First-principles data

Compound; Space group; Theory; Spin contribution to the total magnetic moment with SOC [μB per formula unit]
Sc2IrAl3; P63/mmc; r²SCAN; 0.12
Pt4SrBa5; C2/m; r²SCAN; 0.60
PaH3F9; Cc; r²SCAN+rVV10; 1.00
Pu7AsCl12; R-3; r²SCAN+U; 40.05
SnRb6F12; R-3; r²SCAN; 2.00
PtBa8N2; C2/m; r²SCAN+rVV10; 1.21
WV4Zr; F-43m; r²SCAN; 0.54
WPO5; P212121; r²SCAN+U; 0.97
CoSbSe; P2/m; r²SCAN; 0.23
Ca6SbSe4; Cmcm; r²SCAN+rVV10; 1.00
Pt2Ba6PI3; C2/m; r²SCAN+rVV10; 0.00
Pu4NaO12; P-1; r²SCAN+U; 6.68
SnGa2Ni9; P4/mmm; r²SCAN; 2.32
La4CICl4; C2/m; r²SCAN+rVV10; 0.58
SnRuLa4; C2/c; r²SCAN; 0.59
BiSr6Se4; Cmcm; r²SCAN+rVV10; 0.98